First-principles data

Compound, Symmetry, Theory, Remark, Result
SrFe₂OS₂, No. 59, r2SCAN shifted to the HSE06 gap, -, "theoretical absorption onset relative to the band gap 0.02 eV; energy at which direct absorption first reaches 10 per micrometre 2.53 eV; linear absorption coefficient (direct transitions, 589 nm) 0.00 per μm; theoretical maximum power conversion efficiency of a 0.5 μm thick solar cell from direct absorption 12.0 %"
silver difluoride (AgF₂), No. 71, r2SCAN+rVV10 shifted to the HSE06 gap, -, "theoretical absorption onset relative to the band gap 0.26 eV; energy at which direct absorption first reaches 10 per micrometre 2.97 eV; linear absorption coefficient (direct transitions, 589 nm) 0.00 per μm; theoretical maximum power conversion efficiency of a 0.5 μm thick solar cell from direct absorption 4.7 %"
hafnium cobalt rhodium arsenide Hf₂CoRhAs₂, No. 6, r2SCAN shifted to the HSE06 gap, -, "theoretical absorption onset relative to the band gap 0.20 eV; energy at which direct absorption first reaches 10 per micrometre 2.23 eV; linear absorption coefficient (direct transitions, 589 nm) 8.2 per μm; theoretical maximum power conversion efficiency of a 0.5 μm thick solar cell from direct absorption 26.1 %"
CuZn₂SbSe₄, No. 121, r2SCAN+rVV10 shifted to the HSE06 gap, -, "theoretical absorption onset relative to the band gap 0.73 eV; energy at which direct absorption first reaches 10 per micrometre 1.77 eV; linear absorption coefficient (direct transitions, 589 nm) 36 per μm; theoretical maximum power conversion efficiency of a 0.5 μm thick solar cell from direct absorption 13.9 %"
CaSiCl, No. 166, r2SCAN+rVV10 shifted to the HSE06 gap, -, "theoretical absorption onset relative to the band gap 1.32 eV; energy at which direct absorption first reaches 10 per micrometre 1.97 eV; linear absorption coefficient (direct transitions, 589 nm) 12 per μm; theoretical maximum power conversion efficiency of a 0.5 μm thick solar cell from direct absorption 3.6 %"
VH₂Cl₆, No. 5, r2SCAN+U+rVV10 shifted to the HSE06 gap, -, "theoretical absorption onset relative to the band gap 0.16 eV; energy at which direct absorption first reaches 10 per micrometre 3.96 eV; linear absorption coefficient (direct transitions, 589 nm) 0.00 per μm; theoretical maximum power conversion efficiency of a 0.5 μm thick solar cell from direct absorption 6.0 %"
cesium lead manganese chloride CsPb₂MnCl₈, No. 2, r2SCAN+U+rVV10 shifted to the HSE06 gap, -, "theoretical absorption onset relative to the band gap 0.32 eV; energy at which direct absorption first reaches 10 per micrometre 4.53 eV; linear absorption coefficient (direct transitions, 589 nm) 0.00 per μm; theoretical maximum power conversion efficiency of a 0.5 μm thick solar cell from direct absorption 11.5 %"
Ba4ErRu3O12, Cm, r2SCAN shifted to the HSE06 gap, 4f levels left out, theoretical absorption onset relative to the band gap 0.12 eV; energy at which direct absorption first reaches 10 per micrometre 1.80 eV